Ca3SO5 [Imm2] was studied in HISS (remark: doubtful: the cell and its end members may not have kept one structure), where its energy of mixing from CaO2 and CaS2 in the Immm structure equals -13.03 meV/atom.